Computed values

1. In4Al2N3As3 in P3m1: r2SCAN reflectance at 589 nm 23.86 %, refractive index at 589 nm 2.880, imaginary part of the refractive index at 589 nm 0.274, refractive index at 193 nm 1.891, imaginary part of the refractive index at 193 nm 2.265
2. CuSiF6 in P-31c: SevenNet-l3i5 (machine-learned potential) E_form -2.52 eV per atom
3. intermetallic CrPt3 in I4/mmm, #139: r2SCAN E_form -0.30 eV per atom
4. intermetallic Fe6CoNi in P-6m2, #187: PBEsol N(E) within ~0.2 eV of E_F 1.337 states/eV per atom, maximum site-projected spin moment 0.821 μB